Relaxed structures from a DFT study of the gas-phase abstraction Co(EtCp)2 + OH → Co(cyclo[C(CHCH3)CHCHCHCH])(EtCp) + H2O

They can include metastable forms and fragments. Learned potentials proposed many of the starting structures.

The reactants' complex (14 C, 1 Co, 19 H and 1 O atoms, triplet), relaxed in ωB97X-D3(BJ):
35
pbc="F F F"
Co -0.321 -0.862 -0.851
C 2.808 -1.072 1.256
H 2.783 -0.585 0.268
H 3.519 -0.524 1.892
H 3.205 -2.091 1.12
C 1.418 -1.094 1.891
H 1.086 -0.067 2.115
H 1.46 -1.619 2.862
C 0.365 -1.748 1.034
C -1.022 -1.432 1.034
H -1.507 -0.689 1.665
C -1.685 -2.261 0.054
H -2.752 -2.252 -0.16
C -0.704 -3.042 -0.581
H -0.862 -3.739 -1.404
C 0.562 -2.697 -0.006
H 1.526 -3.091 -0.327
C 0.974 2.946 -1.536
H 2.003 3.339 -1.578
H 0.278 3.795 -1.635
H 0.836 2.276 -2.398
C 0.731 2.189 -0.227
H 1.434 1.339 -0.184
H 0.963 2.834 0.636
C -0.687 1.698 -0.083
C -1.568 2.004 0.913
H -1.347 2.631 1.781
C -2.862 1.384 0.632
H -3.751 1.473 1.261
C -2.767 0.687 -0.532
H -3.565 0.132 -1.029
C -1.386 0.8 -1.048
H -1.245 0.979 -2.121
O 0.789 -0.441 -2.196
H 1.289 -1.198 -2.519

The reactants' complex (14 C, 1 Co, 19 H and 1 O atoms, triplet), relaxed in ωB97X-D3(BJ):
35
pbc="F F F"
Co 0.762 -0.193 -0.222
C -0.15 1.155 -3.322
H 0.462 0.287 -3.033
H -1.177 0.804 -3.518
H 0.26 1.552 -4.265
C -0.129 2.221 -2.222
H 0.914 2.506 -2.02
H -0.646 3.125 -2.587
C -0.781 1.797 -0.927
C -2.124 1.664 -0.686
H -2.916 1.789 -1.43
C -2.344 1.39 0.725
H -3.322 1.254 1.194
C -1.134 1.327 1.353
H -0.958 1.162 2.417
C -0.072 1.523 0.352
H 0.817 2.112 0.602
C 1.136 -0.926 3.322
H 2.088 -1.467 3.202
H 0.941 -0.832 4.401
H 1.274 0.085 2.906
C -0.012 -1.65 2.618
H -0.136 -2.659 3.049
H -0.961 -1.123 2.796
C 0.18 -1.795 1.133
C 1.351 -2.211 0.463
H 2.313 -2.429 0.927
C 1.077 -2.254 -0.944
H 1.799 -2.498 -1.724
C -0.275 -1.903 -1.151
H -0.781 -1.809 -2.111
C -0.818 -1.552 0.116
H -1.825 -1.185 0.304
O 2.223 0.67 -0.805
H 2.966 0.064 -0.912
